With HSE06, we obtain for a (010)-oriented surface of AlIn3N2As2 [Cm] (5.5-Å-thick slab) (remark: doubtful: it includes the strain energy of another functional's geometry) an E_surf of 0.52 J/m2.
Calculations on a (010)-oriented surface of Ca3SiO4Br2 [P-1] (14.6-Å-thick slab) with GAM (remark: doubtful: it includes the strain energy of another functional's geometry) yield an E_surf of 0.42 J/m2.
Calculations on a (110)-oriented surface of Ti3Pd2 intermetallic [P4/mmm] (4.0-Å-thick slab) with MACE-MPA-0 (machine-learned potential) yield an E_surf of 1.67 J/m2.
With LDA, we obtain for the (100) surface of Si3C2Ge [Pmn21] (4.7 Å film) (remark: doubtful: it includes the strain energy of another functional's geometry) an E_surf of 2.20 J/m2.
Calculations on a (001)-oriented surface of oP10-CrB4 (7.1-Å-thick slab) with PBEsol yield an E_surf of 3.56 J/m2.
With MACE-MPA-0 (machine-learned potential), we obtain for a (10-10)-oriented surface of scandium gallium aluminum oxide ScGaAl2O6 [P-3m1] (5.4-Å-thick slab) an E_surf of 0.90 J/m2.
With MS0, we obtain for a (010)-oriented surface of NbW2Mo intermetallic [Immm] (9.0-Å-thick slab) (remark: doubtful: it includes the strain energy of another functional's geometry) an E_surf of 3.17 J/m2.
Calculations on a (001)-oriented surface of Fe2Al3 intermetallic [I4/mmm] (7.1-Å-thick slab) with r2SCAN yield an E_surf of 1.29 J/m2.
Calculations on the (110) surface of HfV2O6 [C2/m] (6.5 Å film) with PBEsol yield an E_surf of 0.59 J/m2.
Calculations on a (110)-oriented surface of La2ScAg intermetallic [P4mm] (5.0-Å-thick slab) with PET-OMAD-S (machine-learned potential) yield an E_surf of 0.74 J/m2.
Calculations on the (110) surface of ScTiPd2 [P4/mmm] (4.5 Å film) with r2SCAN yield an E_surf of 1.38 J/m2.
With vdW-DF2, we obtain for a (10-10)-oriented surface of delafossite GaCuO2 [R-3m] (6.9-Å-thick slab) (remark: doubtful: it includes the strain energy of another functional's geometry) an E_surf of 1.51 J/m2.
Calculations on a (001)-oriented surface of Y2OS2 [P2_1/c] (13.4-Å-thick slab) with r2SCAN yield an E_surf of 0.87 J/m2.
With HSE06, we obtain for a (001)-oriented surface of CaIn3Bi2 intermetallic [C2/c] (4.5-Å-thick slab) (remark: doubtful: it includes the strain energy of another functional's geometry) an E_surf of 0.45 J/m2.
Calculations on a (11-20)-oriented surface of Ti2HfC2N [P3m1] (9.3-Å-thick slab) with PBEsol yield an E_surf of 3.62 J/m2.
With SevenNet-0 (machine-learned potential), we obtain for a (100)-oriented surface of iridium palladium silicide Ir2PdSi2 [P4/mbm] (10.5-Å-thick slab) an E_surf of 1.07 J/m2.